{"formula": "α-cristobalite SiO2(101) with a single-silanol density of 4.9 nm⁻²", "case": "band of the torsion of OH bonded to Si (one mode per cell) at the reacting site before the step Hf-O-H* + TiCl4 → Hf-O-TiCl3* + HCl (earlier: HfCl4 binds at O-H and loses Cl as HCl, then H2O replaces the grafted group's Cl with OH, releasing HCl (three times)), cell covering 1.6 square nanometres", "xc": "PBEsol", "remark": "not checked against measurements; rough, from few k-points", "sum of the two in-plane components of the infrared intensity per cell [km/mol]": 87}
{"formula": "β-Si3N4(0001) with NH2 and NH coverages of 6.0 and 6.0 nm⁻²", "case": "band of the Hf-N stretch of NH2 bonded to Hf (one mode per cell) at the reacting site before the step N-HfCl2(NH2)* + NH3 → N-HfCl(NH2)2* + HCl (earlier: HfCl4 binds at N-H and loses Cl as HCl, then NH3 replaces the grafted group's Cl with NH2, releasing HCl), cell covering 1.5 square nanometres", "xc": "r²SCAN+rVV10", "remark": "not checked against measurements; less sure, as it couples to atoms that were held", "absolute IR intensity A per cell (E-field perpendicular to the surface) [km/mol]": 1.1}
{"formula": "clean Ru(0001)", "case": "band of the skeletal bend at N bonded to two C and two Ru (mixed with the antisymmetric Ru-N stretch of N bonded to two C and two Ru; the 2nd highest in wavenumber of 3 such; one mode per cell) at the reacting site before the step NMe2* → MeN=CH2* + H* (earlier: NMe2 is adsorbed alone), cell covering 1.0 square nanometres", "xc": "r²SCAN+rVV10", "remark": "not checked against measurements", "absolute IR intensity A per cell (E-field perpendicular to the surface) [km/mol]": 0.0}
{"formula": "2×1-reconstructed (100) face of germanium with one hydrogen atom chemisorbed on every dimer atom", "case": "band of the N-C stretch of CH2 bonded to C and N (mixed with the N-C stretch of CH3 bonded to N; the higher in wavenumber of 2 such; one mode per cell) at the reacting site after the step Ge-H* + Hf(NEtMe)4 → Ge-NEtMe* + HfH(NEtMe)3, cell covering 1.3 square nanometres", "xc": "PBEsol", "remark": "not checked against measurements; the product may have lower forms; rough, from few k-points", "sum of the two in-plane components of the infrared intensity per cell [km/mol]": 180}
{"formula": "a-InGaZnO4 with 6.9 surface OH sites per nm²", "case": "band of the twist of SiH2 bonded to two O (mixed with the bend of OH bonded to two Zn; one mode per cell) at the reacting site after the step O-H* + O-SiH2(NHtBu)* → (O)2SiH2* + tBuNH2 (earlier: SiH2(NHtBu)2 binds at O-H and loses NHtBu as tBuNH2), cell covering 1.2 square nanometres", "xc": "PBEsol", "remark": "not checked against measurements; one small patch, and a learned potential made the glass; the product may have lower forms", "absolute IR intensity A per cell (E-field perpendicular to the surface) [km/mol]": 0.3}
{"formula": "clean Mo(110)", "case": "band of the C-O stretch of O bonded to C and two Mo (the higher in wavenumber of 2 such; one mode per cell) at the reacting site after the step W(CO)6 → W(CO)5* + CO*, cell covering 1.1 square nanometres", "xc": "PBEsol", "remark": "not checked against measurements; the product may have lower forms", "absolute IR intensity A per cell (E-field perpendicular to the surface) [km/mol]": 11}
{"formula": "hydroxylated m-HfO2(-111) (2.3 terminal OH and 2.3 μ-OH per nm²)", "case": "band of the Mo-Cl stretch of Cl bonded to Mo (mixed with the Hf-O stretch of O bonded to Hf and Mo; Hf-O stretch of OH bonded to two Hf; 2 modes per cell) at the reacting site after the step O-H* + MoO2Cl2 → O-MoO2Cl* + HCl, cell covering 1.3 square nanometres", "xc": "rev-vdW-DF2", "remark": "not checked against measurements; the product may have lower forms; less sure, as it couples to atoms that were held", "absolute IR intensity A per cell (E-field perpendicular to the surface) [km/mol]": 120}
{"formula": "H-terminated Si(110) (apart from the reaction site)", "case": "band of the Si-H stretch of SiH bonded to three Si (2 modes per cell) beside the reacting site before the step AsH3(g) → AsH2* + H* (at two bonded surface atoms (bare Si and bare Si)), cell covering 1.3 square nanometres", "xc": "r²SCAN+rVV10", "remark": "not checked against measurements", "absolute IR intensity A per cell (E-field perpendicular to the surface) [km/mol]": 21}